Computed values

Calculations on HfTi₃O₈ (C2/m) with PET-OMat-S+D3(BJ) (machine-learned potential) yield a volume of 11.0 Å³/atom.

With DFT-PBE, we obtain for CdCuAl4O8 (F-43m) (-1% biaxial strain in the (001) plane) a largest spin moment on one atom of 0.599 μB, an energy relative to the unstrained cell of 1.069 meV/atom and a mean in-plane stress, positive in tension of -1.645 GPa.

Calculations on Hf₃Zr₃Al₆C₁₀ (P3̄m1) with DFT-PBEsol yield a density of states within about 0.4 eV of the Fermi level of 0.091 states/eV per atom.

With SevenNet-l3i5 (machine-learned potential), we obtain for MgCd₂S₃ (P3m1) a bulk modulus of 52 GPa.

Calculations on RuCo₄Si₁₀ (C2/m) (uniaxial [010] strain of -0.75%) with DFT-PBE yield a volume of 13.2 Å³/atom.

Calculations on Co2Ni2SiGe (Pm) with vdW-DF-cx (remark: doubtful: it includes the strain energy of another functional's geometry) yield a formation energy of -0.39 eV/atom.

Calculations on SrPbAl₄Te₈ (P422) with PET-MAD-S 1.6 (machine-learned potential) yield a volume of 33.1 Å³/atom.

Calculations on In₂Ga (Cmcm) with DFT-PBEsol yield a formation energy of 0.04 eV/atom.